Ta2Ru2IrCo3 [C2/m, #12] (+1.5% biaxial strain in the (001) plane) was studied in PBEsol, where its longest center-to-vertex distance in the Ru coordination polyhedron equals 2.703 Å and its out-of-plane strain normal to (001) equals -0.845 %.

ruthenium tetraoxide [C2/c, #15] (-0.75% biaxial strain in the (100) plane) was studied in r²SCAN+D3(BJ), where its longest center-to-vertex distance in the Ru coordination polyhedron equals 1.689 Å and its out-of-plane strain normal to (100) equals 0.437 %.

HfRu2NiSi4 [Pm, #6] (-0.5% uniaxial strain along [001]) was studied in r2SCAN, where its longest center-to-vertex distance in the Ru coordination polyhedron equals 3.077 Å and its average lateral strain equals 0.228 %.

Within r2SCAN, RuCoNi [C2/m, #12] (-1.5% uniaxial strain along [010]) is found to have a longest center-to-vertex distance in the Ru coordination polyhedron of 2.654 Å.

Sr4RuIrO8 [C2/m, #12] (-2% biaxial strain in the (010) plane) was studied in PBEsol, where its longest center-to-vertex distance in the Ru coordination polyhedron equals 2.026 Å and its out-of-plane strain normal to (010) equals 1.828 %.

RuIr2NbO8 [Cmm2, #35] was studied in PBE, where its longest center-to-vertex distance in the Ru coordination polyhedron equals 2.015 Å.

Ru5Rh [Pmm2, #25] (+3% uniaxial strain along [100]) was studied in PBE, where its longest center-to-vertex distance in the Ru coordination polyhedron equals 2.804 Å and its average lateral strain equals -0.681 %.

Within PBE, Ru2SnSeS2 [Pc, #7] (+1% biaxial strain in the (010) plane) is found to have a longest center-to-vertex distance in the Ru coordination polyhedron of 2.815 Å and an out-of-plane strain normal to (010) of -0.516 %.

TiTa2NbRu4 [Cmmm, #65] (at 8 GPa) was studied in PBE, where its longest center-to-vertex distance in the Ru coordination polyhedron equals 3.270 Å and its volumetric strain equals -3.078 %.

RuCo3Si8 [Cmmm, #65] (-0.75% biaxial strain in the (001) plane) was studied in PBEsol, where its longest center-to-vertex distance in the Ru coordination polyhedron equals 2.416 Å and its out-of-plane strain normal to (001) equals 0.842 %.

Within PBEsol, RuAg [Cmmm, #65] (at 9 GPa) is found to have a longest center-to-vertex distance in the Ru coordination polyhedron of 2.731 Å and a volumetric strain of -4.111 %.

Within PBEsol, V3RuCo2Si3 [Imm2, #44] (-2.4% biaxial strain in the (001) plane) is found to have a longest center-to-vertex distance in the Ru coordination polyhedron of 2.487 Å and an out-of-plane strain normal to (001) of 2.658 %.